DFT results

At the LDA level, the (10-10) facet of trigonal ZrNb2CN2 in P-3m1, trigonal (d_slab = 10.9 Å) shows a density of states within about 0.2 eV of the Fermi level of 0.396 states/eV per atom. At the r2SCAN+rVV10 level, Ni_Pt in orthorhombic ScHfPt in Pnma, orthorhombic (1 in every 8 substituted) shows a substitution energy of 1.9 eV. According to OFR2, CuCo2Te4 in I41/amd has a density of states within about 0.4 eV of the Fermi level of 0.398 states/eV per atom. According to HSE06, the (010) facet of orthorhombic Nb2WRuO8 in Cmmm, orthorhombic (d_slab = 3.4 Å) has an ionization energy of 6.9 eV.